First-principles data

crystal & symmetry & functional & remark & hole effective mass (harmonic mean over directions) [m_e] \\
\hline
Cs$_{2}$CuAuCl$_{2}$Br$_{4}$ & I4/mmm & r²SCAN+D3(BJ)+SOC & - & 0.284 \\
Li3PS2O2 & Fmm2 & GGA-PBEsol & doubtful & 1.207 \\